Simulation summary

Ca5Sn2Sb (space group #69) / rev-vdW-DF2 / D(E) averaged from about 0.4 eV below to about 0.4 eV above EF: 0.343 states/eV per atom
W4CoCuAl10 (space group #123), substitutional molybdenum impurity at the tungsten site (next to 8 Al and 4 Co), doped with 25% molybdenum / DFT-r2SCAN / D(E) averaged from about 0.4 eV below to about 0.4 eV above EF: 0.256 states/eV per atom / DOS spin polarization near EF: -45.82 % / net spin magnetization integrated over the cell: 1.929 μB / largest local spin magnetic moment μ_spin: 1.756 μB
RhCo2 (space group Fd-3m), neutral Rh-on-Co antisite, 24-atom cell / DFT-HSE06 / D(E) averaged from about 0.4 eV below to about 0.4 eV above EF: 0.403 states/eV per atom / DOS spin polarization near EF: -50.84 % / net spin magnetization integrated over the cell: 38.05 μB / largest local spin magnetic moment μ_spin: 2.241 μB
Pd2Si (space group P31m), Fe substituting for Pd (11-fold site), 1 in 18 / TM / D(E) averaged from about 0.4 eV below to about 0.4 eV above EF: 0.260 states/eV per atom / DOS spin polarization near EF: -18.87 % / net spin magnetization integrated over the cell: 2.35 μB / largest local spin magnetic moment μ_spin: 2.334 μB
rock-salt NiO, substitutional zinc impurity at the nickel site, substitution level 1/16 / DFT-PBEsol (remark: not the ground state; doubtful: two programs disagree under PBEsol) / D(E) averaged from about 0.4 eV below to about 0.4 eV above EF: 0.813 states/eV per atom / net spin magnetization integrated over the cell: 16.19 μB / largest local spin magnetic moment μ_spin: 1.325 μB
Cu2ZnSnO4 (space group #25) / TASK / D(E) averaged from about 0.4 eV below to about 0.4 eV above EF: 0.134 states/eV per atom / DOS spin polarization near EF: -2.28 % / largest local spin magnetic moment μ_spin: 0.592 μB
PtTe (space group #166), substitutional rhenium impurity at the platinum site, substitution level 1/14 / TM / D(E) averaged from about 0.4 eV below to about 0.4 eV above EF: 0.476 states/eV per atom
PdNi4In (space group F-43m), Cu substituting for Ni, 3.12% Cu / BEEF-vdW / D(E) averaged from about 0.4 eV below to about 0.4 eV above EF: 1.153 states/eV per atom
famatinite-type Cu3AsSe4, substitutional molybdenum impurity at the arsenic site, substitution level 1/4 / HISS / D(E) averaged from about 0.4 eV below to about 0.4 eV above EF: 0.086 states/eV per atom
La2AsSb (space group P63/mmc), neutral Sb vacancy, 32-atom cell / mTASK / D(E) averaged from about 0.4 eV below to about 0.4 eV above EF: 0.279 states/eV per atom
Zr2Co3Al (space group #194) / DFT-PBEsol / D(E) averaged from about 0.4 eV below to about 0.4 eV above EF: 0.969 states/eV per atom / Voigt–Reuss–Hill shear modulus: 69.33 GPa / isotropic Young's modulus in the Voigt–Reuss–Hill (VRH) scheme: 184.0 GPa / C11: 322.9 GPa / C12: 88.60 GPa / C13: 119.9 GPa
MgTiNi4 (space group F-43m), neutral Ni-on-Ti antisite, 24-atom cell / DFT-r2SCAN / D(E) averaged from about 0.4 eV below to about 0.4 eV above EF: 0.966 states/eV per atom
Sc5Te3 (space group #193) / AM05 / D(E) averaged from about 0.4 eV below to about 0.4 eV above EF: 0.886 states/eV per atom
ZrNbTa2Ge2 (space group #99) / DFT-PBEsol / D(E) averaged from about 0.4 eV below to about 0.4 eV above EF: 0.464 states/eV per atom
Sc4As3S (space group Cmmm) / r2SCAN+SOC / D(E) averaged from about 0.4 eV below to about 0.4 eV above EF: 0.254 states/eV per atom
Sr2Cu4GaSn3 (space group #115), neutral missing tin atom (5-fold site), supercell of 30 atoms / DFT-r2SCAN / D(E) averaged from about 0.4 eV below to about 0.4 eV above EF: 0.434 states/eV per atom
CaPt2ZnSi (space group P4/nmm), neutral Pt-on-Si antisite, 30-atom cell / DFT-r2SCAN / D(E) averaged from about 0.4 eV below to about 0.4 eV above EF: 0.404 states/eV per atom
NiAlCu3 (space group #8) / HISS / D(E) averaged from about 0.4 eV below to about 0.4 eV above EF: 0.265 states/eV per atom
Ti2W3N5 (space group #187) / DFT-HSE06 / D(E) averaged from about 0.4 eV below to about 0.4 eV above EF: 0.211 states/eV per atom
Ba4Pd8As4BiSb3 (space group #38) / DFT-PBEsol (remark: doubtful: it relaxed to a cell whose proportions differ from the given one's by over 8%) / D(E) averaged from about 0.4 eV below to about 0.4 eV above EF: 0.432 states/eV per atom / energy relative to the composition-weighted average of BaPd2AsSb and BaPd2AsBi in their I4/mmm forms: 0.308 meV/atom
Pd4Ni2Pt3 (space group #42) / DFT-r2SCAN / D(E) averaged from about 0.4 eV below to about 0.4 eV above EF: 1.124 states/eV per atom / DOS spin polarization near EF: -46.63 % / largest local spin magnetic moment μ_spin: 1.117 μB
W8Ge2GaSi13 (space group #44), distant dopant pair / DFT-HSE06 / D(E) averaged from about 0.4 eV below to about 0.4 eV above EF: 0.164 states/eV per atom
Ag2Cu2Al3 (space group R3m), neutral Ag vacancy (next to 9 Ag and 3 Cu), 28-atom cell / DFT-HSE06 / D(E) averaged from about 0.4 eV below to about 0.4 eV above EF: 0.237 states/eV per atom
La2Pd4AgSi3 (space group #115), substitutional lithium impurity at the palladium site (site 2 of 3), substitution level 1/16 / AM05 / D(E) averaged from about 0.4 eV below to about 0.4 eV above EF: 0.577 states/eV per atom